Compound; Space group; Case; Theory; Result
Mo7 Nb1; P4/mmm, #123; +1.2% shear, axes [100] and [001]; optB88-vdW; calculated band gap Eg 0.00 eV
Ag1 C2 N3; Cmcm, #63; uniaxial strain ∥ [001]: +1%; LAK; CBM effective mass 0.44 m0
Al1 Mg2 Zn1; P2₁/m, #11; P21/m configuration, 100% heteroatomic pairs; r2SCAN meta-GGA; atomic volume 18.6 Å3/atom
GaGeSb; P-3m1; -; vdW-DF2; atomic volume 31.2 Å3/atom